{"compound": "CuAl2S4", "space_group": "No. 111", "method": "r²SCAN", "ΔEf [eV atom⁻¹]": -0.93}
{"compound": "V2CrRu", "space_group": "No. 225", "method": "r²SCAN", "ΔEf [eV atom⁻¹]": -0.25}
{"compound": "Y3Al11", "space_group": "Immm", "method": "r²SCAN", "ΔEf [eV atom⁻¹]": -0.37}
{"compound": "Li3GaAs2", "space_group": "No. 72", "method": "r²SCAN", "ΔEf [eV atom⁻¹]": -0.67}
{"compound": "Y3SnSe6", "space_group": "No. 36", "method": "r2SCAN+rVV10", "ΔEf [eV atom⁻¹]": -1.69}
{"compound": "KHPO3F", "space_group": "No. 4", "method": "r²SCAN", "ΔEf [eV atom⁻¹]": -2.28}
{"compound": "Rb2CaZrSe4", "space_group": "P2/m", "method": "r2SCAN+rVV10", "ΔEf [eV atom⁻¹]": -1.76}
{"compound": "C16H13ClN2O3", "space_group": "No. 9", "method": "r2SCAN+rVV10", "ΔEf [eV atom⁻¹]": -0.17}
{"compound": "CsLaCd2Cl8", "space_group": "No. 2", "method": "r2SCAN+rVV10", "ΔEf [eV atom⁻¹]": -1.97}
{"compound": "RbCuCdF6", "space_group": "Imma", "method": "r²SCAN", "ΔEf [eV atom⁻¹]": -2.29}
{"compound": "K4IrO5", "space_group": "I4", "method": "r²SCAN", "ΔEf [eV atom⁻¹]": -1.34}
{"compound": "K3LaTb2Se6", "space_group": "No. 12", "method": "r2SCAN+rVV10", "ΔEf [eV atom⁻¹]": -2.07}